Computed values

At the a mean-field microkinetic model on rev-vdW-DF2 (worse than guessing on published processes) level, the three-step (EtCp)Rh(CO)2/HI/H2 thermal ALD process for Rh on Rh(111) (doses: 10 Pa for 2 s then 100 Pa for 10 s then 100 Pa for 10 s, with 5 s purges) (remark: this model missed its lab check; the model has no sink for the precursor's carbon, so any that stays limits growth; no growth of Rh; that may be false, as this functional puts deposition too far uphill) shows a net growth per cycle (GPC) of Rh at 100 °C of 0.12 atoms/nm². According to LAK with a full core hole on r²SCAN geometries, an O atom (neighbours Ga at 1.83 Å (which has 4 O), Ga at 1.88 Å (4 O), Zn at 2.07 Å (5 O); 3.77 Å from the defect) at an O vacancy (charge 0; the missing O was bonded to 1 In, 2 Ga and 1 Zn; nearest metals Zn at 1.5 Å, Ga at 1.7 Å, Ga at 2.3 Å, In at 2.4 Å and Ga at 3.7 Å) in a-InGaZnO4 (low density, 5.53 g/cc) (1 eV line broadening, absolute energy scale set by the measured peak of ZnO) (remark: not checked against measurements; a learned potential made the glass) has an O K-edge XAS peak cross-section (1st of 2 peaks) of 1.28 Mb and a cross section at the 2nd of 2 maxima in the O K-edge NEXAFS of 0.75 Mb.